Calculated properties

Q: What does rev-vdW-DF2 give for NH on Ir(111) with one fcc-hollow O per four surface Ir atoms in a (2×2) arrangement (non-dissociative adsorption, θ = 0.98 nm⁻²) (remark: not checked against measurements)?
A: The E_ad (negative values indicate attraction to the surface) is -4.39 eV.

Task: estimate the CCSD(T)//ωB97X-D3(BJ) result for the gas-phase dissociative electron attachment e⁻ + 1-C4H8 → CH3CHCHCH2 + H⁻ (parent molecule: 1-butene) (remark: not checked against measurements).
Answer: thermochemical threshold at 0 K 2.85 eV